{"compound": "NiCr2TiO6", "space_group": "R3", "method": "r2SCAN+U and HSE06", "maximum longitudinal piezoelectric stress coefficient [C/m²]": 0.83, "highest longitudinal piezoelectric charge constant d [pC/N]": 3.3, "max. shear d coefficient [pC/N]": 6.3, "abs(dh) [pC/N]": 1.2, "maximum longitudinal piezoelectric voltage coefficient g33* [mV m/N]": 25.4, "highest electromechanical coupling constant K² (thickness mode) [%]": 1.4}
{"compound": "Mg2CdTe3", "space_group": "Cc", "method": "r2SCAN+rVV10 and r2SCAN", "maximum longitudinal piezoelectric stress coefficient [C/m²]": 0.15, "highest longitudinal piezoelectric charge constant d [pC/N]": 4.1, "max. shear d coefficient [pC/N]": 7.1, "abs(dh) [pC/N]": 0.0, "maximum longitudinal piezoelectric voltage coefficient g33* [mV m/N]": 56.6, "highest electromechanical coupling constant K² (thickness mode) [%]": 0.5}
{"compound": "NiRhTeO6", "space_group": "P42nm", "method": "PBEsol+U", "maximum longitudinal piezoelectric stress coefficient [C/m²]": 0.33, "highest longitudinal piezoelectric charge constant d [pC/N]": 2.1, "max. shear d coefficient [pC/N]": 5.3, "abs(dh) [pC/N]": 0.1, "maximum longitudinal piezoelectric voltage coefficient g33* [mV m/N]": 12.4, "highest electromechanical coupling constant K² (thickness mode) [%]": 0.3}
{"compound": "Sr2BiInS5", "space_group": "Cmc21", "method": "r2SCAN+rVV10 and r2SCAN", "maximum longitudinal piezoelectric stress coefficient [C/m²]": 0.53, "highest longitudinal piezoelectric charge constant d [pC/N]": 6.0, "max. shear d coefficient [pC/N]": 15.6, "abs(dh) [pC/N]": 3.9, "maximum longitudinal piezoelectric voltage coefficient g33* [mV m/N]": 30.3, "highest electromechanical coupling constant K² (thickness mode) [%]": 1.0}